Formula & Space group & Theory & Remark & top zone-centre optical mode [1/cm] \\
\hline
CaAl$_{2}$C$_{2}$ & P-3m1 & DFT-LDA & without LO-TO splitting & 609 \\